First-principles data

When CHCO* → CH* + CO* on Mo(110) is calculated with r2SCAN+rVV10//rev-vdW-DF2 (remark: not checked against measurements), the energy of reaction with all species adsorbed separately is -0.32 eV.

We ran RPBE//r2SCAN+rVV10 on the etch step (*Ge)2(*SiF)GeF + H(g) → (*Ge)(*SiF)GeHF + *Ge• (H• breaking the Ge-Ge back bond) on Si₀.₅Ge₀.₅(100) (2×1) reconstruction with one F on each atom of the dimers (1.22 nm² slab cell) (remark: not checked against measurements; its electronic state is in doubt; one random arrangement of the alloy) and found that its E(product) − E(separated reactants) is -1.07 eV and its reaction energy relative to the separated reactants, at the most favorable site found is -1.19 eV.

We ran r2SCAN+rVV10//rev-vdW-DF2 on the reaction N2H4* → 2 NH2* on Ru(0001) precovered with 1.3 PhEt per nm² (1.59 nm² cell, PhEt: ethylbenzene) (remark: not checked against measurements) and found that its energy of reaction with all species adsorbed separately is -1.81 eV.

We ran RPBE//rev-vdW-DF2 on the decomposition of CH₂CHC* into CHCHC* and H* over Ni/Si-terminated NiSi(010) (lattice constants ordered b < a < c) (remark: not checked against measurements) and found that its energy of reaction with all species adsorbed separately is 0.26 eV.

We ran optB88-vdW//rev-vdW-DF2 on Sc(CH₃CH(CH₂)CH₃)I2* → ScI₂* + CH₃CH(CH₂)CH₃* on the Al/Sc-terminated Al₃Sc(111) surface (remark: this method puts whole depositions too far uphill) and found that its energy of reaction with all species adsorbed separately is 0.31 eV.

We ran r2SCAN+rVV10 on the etch step *RhF + *F → RhF2(g) (the Rh is an adatom, and takes F from the terrace) on Rh(111) whose terrace holds 9.1 F atoms per nm² (0.99 nm² slab cell) (remark: not checked against measurements; another form of the site takes a further ligand with no barrier; its electronic state is in doubt; r2SCAN+rVV10's magnetism here may be an artefact; the open-shell product is less sure) and found that its overall reaction energy to the desorbed products is 1.48 eV.

When the dissociation of adsorbed SiHI into adsorbed SiI and adsorbed H on the Si-terminated (021) surface of C49-TiSi₂ (indexed with a < c < b) is calculated with r2SCAN+rVV10//rev-vdW-DF2 (remark: not checked against measurements), the energy of reaction with all species adsorbed separately is -0.50 eV.

When the reaction SiH3CH3(g) → SiH2CH3* + H* (dissociative adsorption) at two neighbouring rebonded atoms at a step's foot (bare Si and bare Si) on clean, stepped (001) surface of silicon (2×1, SB steps, rebonded edge) (in-plane supercell area 4.73 nm²) is calculated with rev-vdW-DF2//r2SCAN+rVV10 (remark: not checked against measurements; a structure isn't fully relaxed; its electronic state is in doubt; the steps were kept buckled, though a level form with spins is lower in some methods), the energy of the product relative to the separated reactants is -2.21 eV.

When the reaction AlH(CH3)* → Al(CH3)* + H* on Al-terminated γ-TiAl(110) is calculated with optB88-vdW//rev-vdW-DF2 (remark: this method puts whole depositions too far uphill), the energy of reaction with all species adsorbed separately is -0.50 eV.

When the reaction NH2* + butanal → N=C4H8* + H2O on non-crystalline Si₃N₄ with 4.3 surface NH₂ and 4.3 surface NH per square nanometer (in-plane cell area 1.16 nm²) is calculated with ωB97M-V//r2SCAN+rVV10 (remark: not checked against measurements; its edge-sharing tetrahedra may be unusually reactive; one patch of a glass that a learned potential made; the slab has a lower form), the adsorbed-product state energy with respect to the isolated reactants is -0.48 eV, the reaction energy to the fully separated products, referenced to the separated reactants is 0.07 eV and the product desorption energy is 0.55 eV.

When the reaction NbF5* + SiCl3* → NbF4* + SiCl3F* on Si-terminated NbSi2(10-12) is calculated with r2SCAN+rVV10//rev-vdW-DF2 (remark: this method puts whole depositions too far uphill), the energy of reaction with all species adsorbed separately is -0.23 eV.

We ran RPBE//rev-vdW-DF2 on cleavage of CNH* into NH* and adsorbed carbon on θ-CuAl₂(001) terminated by Al (remark: not checked against measurements) and found that its energy of reaction with all species adsorbed separately is -1.38 eV.

When the elementary step CH₃NH* → CH₃N* + H* at the Al/Ni-terminated (110) surface of NiAl is calculated with r2SCAN+rVV10//rev-vdW-DF2 (remark: not checked against measurements), the energy of reaction with all species adsorbed separately is -0.35 eV.

When the reaction Ru(dmbd)(CO)* → Ru(CO)* + dmbd* on Al-terminated RuAl(100) (dmbd: 2,3-dimethylbutadiene) is calculated with rev-vdW-DF2 (remark: this method puts whole depositions too far uphill), the energy of reaction with all species adsorbed separately is 0.87 eV.

When the reaction HfCl4 → HfCl3* + Cl* on a-Ta₂O₅ (4.7 OH/nm²) (in-plane cell area 1.27 nm²) is calculated with ωB97M-V//r2SCAN+rVV10 (remark: not checked against measurements; one patch of a glass that a learned potential made; the slab has a lower form), the adsorbed-product state energy with respect to the isolated reactants is -2.30 eV.

When the reaction Al-O + HF → Al-F + H-O of one molecule with one Al-O bond in non-crystalline Al₂O₃ (scission of a representative 1.79 Å bond, with 4 O around the attacked aluminum and 3 Al around the leaving oxygen, whose other bonds lie 125° and 134° from it) is calculated with r2SCAN+rVV10 (remark: this method missed its lab check on reaction energies; a learned potential made the glass; other bonds change too; the search is unsure in glasses with a metal; the molecule falls apart with no barrier; the attacked bond doesn't fully break), the overall reaction energy from the free gas molecule and guest-free glass to the product (negative if downhill) is -1.03 eV.

We ran rev-vdW-DF2//r2SCAN+rVV10 on the reaction O-H* + Mo(NMe2)4 → O-Mo(NMe2)3* + HNMe2 (Mo(NMe2)4 = tetrakis(dimethylamido)molybdenum) on hydroxylated (1̄11) surface of monoclinic ZrO₂, with 4.5 bridging OH groups per nm² (in-plane cell area 1.33 nm²) (remark: not checked against measurements; its electronic state is in doubt; the gaseous product is hardly bound there) and found that its adsorbed-product state energy with respect to the isolated reactants is -0.62 eV.

When the reaction IrF₅(a) → IrF₄(a) + F(a) on IrSi(011), Si termination, b < a < c axis convention is calculated with optB88-vdW//rev-vdW-DF2 (remark: this method puts whole depositions too far uphill), the energy of reaction with all species adsorbed separately is -1.98 eV.

When the dissociation of adsorbed Al(CH₃CH(CH₂)CH₃)(Cp) into adsorbed Al(Cp) and CH₃CH(CH₂)CH₃ fragments on the Al/Co-terminated CoAl(110) surface is calculated with optB88-vdW//rev-vdW-DF2 (remark: this method puts whole depositions too far uphill; the program warned about an electronic state), the energy of reaction with all species adsorbed separately is 0.29 eV.

When the dissociation of adsorbed SiCl₂SiCl₃ into adsorbed SiCl₃ and SiCl₂ on the Si-terminated TaSi₂(101̄2) surface is calculated with optB88-vdW//rev-vdW-DF2 (remark: not checked against measurements), the energy of reaction with all species adsorbed separately is -0.27 eV.

We ran rev-vdW-DF2 on cleavage of bromine from surface-bound SiBr₃, with SiBr₂ and Br both staying adsorbed, on tetragonal WSi₂(112) terminated by silicon (remark: not checked against measurements) and found that its energy of reaction with all species adsorbed separately is -0.49 eV.

We ran RPBE//rev-vdW-DF2 on the reaction cyclo[C(CH3)(SiH2)CHCHCHCH]* → (MeCp)* + SiH2* on Si-terminated PtSi(011) (axes b < a < c) (remark: not checked against measurements) and found that its energy of reaction with all species adsorbed separately is 0.18 eV.

We ran RPBE//rev-vdW-DF2 on the reaction Al(CH3)2ClF* → Al(CH3)2Cl* + F* on Al-terminated Al3Ta(110) (remark: this method puts whole depositions too far uphill) and found that its energy of reaction with all species adsorbed separately is 0.49 eV.

We ran r2SCAN+rVV10 on the reaction O-H* + Ru(EtCp)2 → O-Ru(EtCp)* + EtCpH (Ru(EtCp)2 = bis(ethylcyclopentadienyl)ruthenium) at a full inhibitor layer of (dimethylamino)trimethylsilane (bound by SiMe3(NMe2) + H* → SiC3H9* + C2H7N; 2.5 per nm²), less one molecule per cell, on α-cristobalite SiO2(101) with 4.9 single silanols per nm² (1.63 nm² cell) (remark: not checked against measurements; the separated products may be too high) and found that its reaction energy to the fully separated products, referenced to the separated reactants is 1.94 eV.